Computed values

[HSE06 ΔSCF on r2SCAN+rVV10 geometries] hydroxylated monoclinic HfO2(-111), with 2.3 terminal OH and 2.3 bridging OH per nm², surface O atom (bonded to H and Hf, and to Cr of the adsorbate; accepting an H bond from O; 0.1 Å above the adsorbate-free surface's top heavy atom) beside the adsorbed product of the step Cr(CO)6 → Cr(CO)5* + CO, coverage 0.76 per nm² (remark: its lab check passed, but had no case like this; the product may have lower forms): binding energy Eb of the oxygen 1s level with respect to the vacuum level of the surface without adsorbates (calibrated to one measured line) = 536.43 eV, O 1s BE shift from the substrate signal = 1.24 eV
[ωB97M-V//r2SCAN+rVV10] B2H6 on hydroxylated wurtzite-phase ZnO(0001) carrying 5.6 μ-OH groups per nm², coverage 0.92 × 10¹⁴ cm⁻², molecular state (remark: not checked against measurements; the slab has an unscreened polarization field; at best metastable, as a reacted form is lower in r2SCAN+rVV10): Ead (negative values indicate attraction to the surface) = -0.41 eV
[PBEsol + harmonic transition-state theory on rescaled r2SCAN geometries and vibrations] RuO2 (#136), interstitial N (N_i) diffusion, N on the O sublattice in equilibrium, displaced O ejected, ambient 1 bar NH3 plus 1 bar H2, dilute-limit, compound formation neglected (remark: not checked against measurements; run without spin, though r2SCAN would give the crystal moments): log10 P (permeability in atoms/m/s, T = 100 °C) = -54.2, log10 P (permeability in atoms/m/s, T = 400 °C) = -19.3, log10 P (permeability in atoms/m/s, T = 800 °C) = -2.9
[RPBE at r2SCAN's lattice] GaN, Ge_Ga-F_i complex, charge 0, Cs symmetry, local vibrational mode: the highest of 8 found about its light atoms, mostly of atoms other than the defect's F (remark: further local modes may be missing): wave number within the harmonic approximation = 798 cm^-1
[PBEsol ΔSCF on r2SCAN+rVV10 geometries] Si3N4(0001) (β phase, NH2: 6.0 nm⁻², NH: 6.0 nm⁻²), C atom (in C4H14N3Zr; bonded to 3 H and N; one of 4 alike) of the adsorbed product of the step N-Zr(NMe2)3* + NH3 → N-Zr(NH2)(NMe2)2* + HNMe2 (earlier: Zr(NMe2)4 binds at N-H and loses NMe2 as HNMe2), coverage 0.67 × 10¹⁴ cm⁻² (remark: not checked against measurements; the product may have lower forms): core-electron binding-energy shift, C 1s, relative to C bonded to 3 H and N in Zr(NMe2)4 gas, averaged over 8 such sites = -1.67 eV
[harmonic transition-state theory on r2SCAN+rVV10//rev-vdW-DF2] NO* dissociation to N* and O* on the Al-terminated NiAl(100) surface (remark: the same calculation in rev-vdW-DF2 missed its lab check on barriers): log10 kf(200 °C) in s⁻¹ = 12.6, log10 kf(300 °C) in s⁻¹ = 12.7, log10 kf(400 °C) in s⁻¹ = 12.7, log10 of the site-normalized backward rate constant in s⁻¹ at unit coverages, 300 °C = -12.8
[HSE06 (relaxed in HSE06) + transition-state theory with r2SCAN prefactors] interstitial H in amorphous InGaZnO4 of low density (5.53 g/cm³), mean over samples (remark: a learned potential made the glass; the activation energy is too high, to judge by measurements): log10(D [cm²/s]) (q = +1, T = 100 °C) = -18.7
[HSE06 ΔSCF on r2SCAN+rVV10 geometries] Ge(100)-(2×1), with one Cl on each dimer atom, O atom (in O4Ru; bonded to Ru, and to 2 Ge of the surface) of reacted RuO4 (inserted into a surface bond), coverage 0.78 per nm² (remark: not checked against measurements; other products may be lower): O 1s BE shift (reference: O attached to Ru in RuO4 vapor) = -2.33 eV
[PBEsol on r2SCAN+rVV10 geometries] shorted capacitor of polar (Pca21) Hf0.5Zr0.5O2 (001) on Ti-ended TiN(111) and under Ta-ended TaN(111), 8 cation planes thick, ordered alloy, rock-salt TiN and rock-salt TaN strained to fit the film, abrupt single-domain model, polarization counted from cubic fluorite (remark: not checked against measurements; an electrode reconstructed; such voltages were far off in lab checks, mostly with the wrong sign): built-in potential at zero displacement field (top minus bottom electron barrier) = 0.62 V
[RPBE] germanium at the coincidence-lattice interface between Ru(0001) and the Ta-terminated (0001) face of WC-type TaN, area per solute 1.01 nm², supercell with 16:13 surface cells, rotation angle 13.9°, in-plane strains in TaN of 2.2% and 2.2% (remark: not checked against measurements; an idealized interface, with no sites tried inside the TaN): minimum segregation energy over all sites, relative to a substitutional site in bulk Ru (negative if bound) = -0.59 eV
[harmonic transition-state theory on RPBE//rev-vdW-DF2] dissociation of adsorbed Ru(CO)4 into adsorbed Ru(CO)3 and CO on Al-terminated RuAl(100) with 13.0 preadsorbed H atoms per nm², A = 1.07 nm² (remark: the saddle has no imaginary mode on a rigid slab; the layer rearranges into a higher form than its reference, and a lower one may exist; may be too fast, as any rise to the separated fragments isn't counted): decadic logarithm of the reactive sticking coefficient at 300 °C in the absence of blocking by the layer = 0.0
[HSE06 on r2SCAN geometries] amorphous gallium zinc oxide with an atomic Ga:Zn ratio of 1:5, O atom (bonded to 1 Ga and 3 Zn; 3.93 Å from the defect) at interstitial H (charge -1; as a hydroxyl; nearest metals Zn at 2.3 Å, Zn at 2.3 Å, Zn at 2.4 Å, Zn at 2.4 Å and Zn at 2.5 Å) (remark: such values missed their lab check; a learned potential made the glass; it may ionize in a larger cell; metals trap two of the electrons, and in HSE06 such forms are almost never as stable as charge +1; includes a lasting rearrangement of the glass): ¹⁷O NMR quadrupolar coupling parameter C_Q = -2.68 MHz
[transition-state theory on RPBE//r2SCAN+rVV10] otherwise H-covered AlN(0001), reaction NH3(g) + C2H5* → NH2* + C2H6(g) (exchange with a surface group; the molecule's H atom bonds to the surface group's C atom, and the rest of the molecule stays on the surface) at a surface Al atom, H on three top atoms in four, a neighbouring Al bears H, 1.00 nm² cell (remark: not checked against measurements; a higher saddle may lie on the way; the barrier may be largely the molecule's release from another site): log10 of the surface reaction rate constant in s⁻¹, starting from the adsorbed state, at 1100 °C = 9.0, log10 of the surface reaction rate constant in s⁻¹, starting from the adsorbed state, at 1350 °C = 9.7, log10 of the surface reaction rate constant in s⁻¹, starting from the adsorbed state, at 1600 °C = 10.1
[LAK on r2SCAN geometries] Ga2O3 with an amorphous structure, O atom (bonded to 3 Ga; to 4 Ga without the defect; 3.93 Å from the defect) at interstitial H (charge -1; as a hydroxyl; nearest metals Ga at 2.4 Å, Ga at 2.5 Å, Ga at 2.7 Å, Ga at 3.3 Å and Ga at 3.3 Å) (remark: such values missed their lab check; a learned potential made the glass; metals trap two of the electrons; includes a lasting rearrangement of the glass): ¹⁷O NMR quadrupolar coupling parameter C_Q = 3.72 MHz
[r²SCAN] ordered Mg0.25Zn0.75Se (#215), B_Mg, alloy with an ordered atomic arrangement: boron Bader net charge at a total defect charge of +1 = 0.78 e
[r²SCAN] alpha-TeO2 (P41212), Gd on Te's site: Gd–O nearest-neighbour bond length for charge +2 = 2.26 Å, off-centre displacement of the Gd atom at charge +2 = 0.92 Å, Gd–O nearest-neighbour bond length for charge +1 = 2.24 Å, off-centre displacement of the Gd atom at charge +1 = 0.61 Å, Gd–O nearest-neighbour bond length for charge -1 = 2.22 Å, off-centre displacement of the Gd atom at charge -1 = 0.42 Å